{"compound": "CsAg2PS4", "space_group": "I-42m", "method": "PET-OMat-S (machine-learned potential)", "remark": "without LO-TO splitting", "maximum zone-center phonon frequency (no LO-TO splitting) [cm⁻¹]": 491}
{"compound": "orthorhombic C12H14Ru", "space_group": "P2_12_12_1", "method": "rVV10", "remark": "without LO-TO splitting", "maximum zone-center phonon frequency (no LO-TO splitting) [cm⁻¹]": 3116}
{"compound": "Hf5Fe4Al", "space_group": "P4/mmm", "method": "MACE-MPA-0 (machine-learned potential)", "remark": "without LO-TO splitting", "maximum zone-center phonon frequency (no LO-TO splitting) [cm⁻¹]": 244}
{"compound": "cubic ordered Ga0.25Al0.75P", "space_group": "P-43m", "method": "PBEsol", "remark": "without LO-TO splitting", "maximum zone-center phonon frequency (no LO-TO splitting) [cm⁻¹]": 434}
{"compound": "tetragonal Fe5B2Ga", "space_group": "I4/mcm", "method": "SevenNet-l3i5 (machine-learned potential)", "remark": "without LO-TO splitting", "maximum zone-center phonon frequency (no LO-TO splitting) [cm⁻¹]": 541}
{"compound": "tetragonal ScAsTe", "space_group": "P4/nmm", "method": "PBEsol", "remark": "without LO-TO splitting", "maximum zone-center phonon frequency (no LO-TO splitting) [cm⁻¹]": 234}
{"compound": "monoclinic KNaCeCl6", "space_group": "Cm", "method": "MACE-MPA-0 (machine-learned potential)", "remark": "without LO-TO splitting", "maximum zone-center phonon frequency (no LO-TO splitting) [cm⁻¹]": 271}
{"compound": "tetragonal Ca3LaPd4", "space_group": "P4/mmm", "method": "PBEsol", "remark": "without LO-TO splitting", "maximum zone-center phonon frequency (no LO-TO splitting) [cm⁻¹]": 242}
{"compound": "MgScS2", "space_group": "R-3m", "method": "HSE06", "remark": "without LO-TO splitting", "maximum zone-center phonon frequency (no LO-TO splitting) [cm⁻¹]": 314}
{"compound": "tetragonal Sc3IrZn2", "space_group": "P4/mmm", "method": "PET-OMat-S (machine-learned potential)", "remark": "without LO-TO splitting", "maximum zone-center phonon frequency (no LO-TO splitting) [cm⁻¹]": 273}
{"compound": "tetragonal TiCoNi2Ge2", "space_group": "P4mm", "method": "PET-OMat-S (machine-learned potential)", "remark": "without LO-TO splitting", "maximum zone-center phonon frequency (no LO-TO splitting) [cm⁻¹]": 305}
{"compound": "Ti6Ga2N", "space_group": "Fm-3m", "method": "MACE-MPA-0 (machine-learned potential)", "remark": "without LO-TO splitting", "maximum zone-center phonon frequency (no LO-TO splitting) [cm⁻¹]": 372}